First-principles data

Task: estimate the harmonic transition-state theory on optB88-vdW//rev-vdW-DF2 result for the reaction CF* → C* + F* on Cu(111) (remark: the same calculation in rev-vdW-DF2 missed its lab check on barriers).
Answer: log10(kf/s⁻¹) at 200 °C -4.4, log10(kf/s⁻¹) at 300 °C -1.3, log10(kf/s⁻¹) at 400 °C 0.9 and log10 kb (s⁻¹ per site, unit coverages) at 300 °C 3.8

Task: estimate the harmonic transition-state theory on rev-vdW-DF2 result for the reaction CH2C(C)C(C)CH* → CH2CC* + CHCC* on Ru(10-11) (remark: this method missed its lab check on barriers).
Answer: log10(kf/s⁻¹) at 200 °C 5.0, log10(kf/s⁻¹) at 300 °C 6.5, log10(kf/s⁻¹) at 400 °C 7.6 and log10 kb (s⁻¹ per site, unit coverages) at 300 °C 3.9